Computed values

SrCaPbSnO6 in Pc, monoclinic by PBEsol (remark: doubtful) → reciprocal of the direction-averaged inverse hole effective mass 3.169 m0
rhombohedral CdBe$_3$Se$_3$Te in R3m, #160 by PBEsol+U → reciprocal of the direction-averaged inverse hole effective mass 0.388 m0
As2OSSe in P1, triclinic by r2SCAN+D3(BJ) (remark: doubtful) → reciprocal of the direction-averaged inverse hole effective mass 0.442 m0
monoclinic barium calcium tin telluride (Ba$_2$CaSnTe$_4$) in P2/m, #10 by PBEsol (remark: doubtful) → reciprocal of the direction-averaged inverse hole effective mass 0.624 m0